First-principles data

We ran PBEsol on r2SCAN+rVV10 geometries on a free-standing (010) film of 6 cation layers cut from polar orthorhombic (Pca21) ZrO2 (polar axis c, with 1 HCl taken up on each face per 27 Å² cell) (remark: not checked against measurements; the bare film is only metastable) and found that its energy change from the bare film (per HCl taken up, negative if favorable) is -1.904 eV.